Crystal	Symmetry	System	Method	Result
gamma-gallium selenide	R3m, no. 160	Mg substituting for Ga (Mg_{Ga}) (site 1 of 2), 1 in 14	r2SCAN+D3(BJ)	unit-cell parameter a 3.792 Å; lattice parameter c 23.68 Å; doped-site bond distance d_avg, averaged over the 4 nearest neighbours 2.560 Å; lattice volume change on a per-atom basis 0.152 %
Mg-Sc compound Mg7Sc	I4/mmm, no. 139	-	r2SCAN	unit-cell parameter a 4.502 Å; lattice parameter c 17.96 Å
BiFO2Pb	P2_1/m, no. 11	In substituting for Pb (In_{Pb}), 1 in 6	PBEsol	unit-cell parameter a 6.549 Å; unit cell dimension b 3.844 Å; lattice parameter c 7.632 Å; doped-site bond distance d_avg, averaged over the 4 nearest neighbours 2.217 Å; lattice volume change on a per-atom basis -0.649 %
Pd2InS3	P-3m1	-	r2SCAN	unit-cell parameter a 7.187 Å; lattice parameter c 5.100 Å
barium iodide (BaI2)	P31m, no. 157	Br substituting for I (Br_{I}) (4-fold site), 1 in 18	r2SCAN	unit-cell parameter a 9.188 Å; lattice parameter c 5.214 Å; doped-site bond distance d_avg, averaged over the 4 nearest neighbours 3.350 Å; lattice volume change on a per-atom basis -1.180 %
MgZn7Se2Te6	Cm	In substituting for Zn (site 6 of 7), 1 in 14	r2SCAN	unit-cell parameter a 14.27 Å; unit cell dimension b 4.338 Å; lattice parameter c 14.85 Å; doped-site bond distance d_avg, averaged over the 4 nearest neighbours 2.836 Å; lattice volume change on a per-atom basis 2.513 %
Mn-Rh-Pt compound MnRhPt6	I4/mmm, no. 139	Ni substituting for Rh (Ni_{Rh}), 1 in 4	PBEsol	unit-cell parameter a 5.481 Å; lattice parameter c 7.736 Å; doped-site bond distance d_avg, averaged over the 12 nearest neighbours 2.720 Å; lattice volume change on a per-atom basis -0.597 %
H-phase AlCTi2	-	Sn substituting for Al (Sn_{Al}), 5.56% Sn	r2SCAN	unit-cell parameter a 3.060 Å; lattice parameter c 13.72 Å; doped-site bond distance d_avg, averaged over the 12 nearest neighbours 3.019 Å; lattice volume change on a per-atom basis 0.387 %